Computed values

Within PBEsol, the Mg impurity on the (111) surface of Cu (Fm-3m) (unreconstructed, with the A step (close-packed, with a square microfacet), on the vicinal (557) surface with terraces 12.4 Å wide, one Mg per 7.6 Å of step, with Mg in place of a top-layer Cu atom in the terrace's middle) is found to have a vertical distance above the unrelaxed terrace plane of 0.50 Å and a closest Mg-Cu contact of 2.61 Å.